Simulation summary

Crystal & System & Theory & Remark & Stable defect charge from VBM to CBM of amorphous In2O3 [e] \\
\hline
near-interfacial V_O defect with one F atom added, a-HfO2 on a-In2O3 & distance from interface 1 into the amorphous In2O3: 2.4 Å & HISS & one site in one model; shallow levels aren't counted & 1 \\